Calculated properties

Calculations on Y<sub>5</sub>AsSe<sub>4</sub> (Immm) with r2SCAN yield a colour CIELAB (L*) of 57, a colour CIELAB (a*) of 39, a colour CIELAB (b*) of 27 and a colour CIELAB (C*) of 47.
With HSE06, we obtain for tripod kagome Gd<sub>3</sub>Mg<sub>2</sub>Sb<sub>3</sub>O<sub>14</sub> a theoretical band gap of 4.61 eV.